When the vapor-phase ligand metathesis of MoCl<sub>4</sub> with Zn(C<sub>2</sub>H<sub>5</sub>)<sub>2</sub> giving Mo(C<sub>2</sub>H<sub>5</sub>)Cl<sub>3</sub> and Zn(C<sub>2</sub>H<sub>5</sub>)Cl is calculated with ωB97X-D3(BJ), the entropy of activation at 298 K and 1 bar relative to the separated reactants on the triplet path is -189.9 J/(mol K) and the ZPE correction to ΔH‡ (triplet surface, relative to separated reactants) is 4.5 kJ mol⁻¹.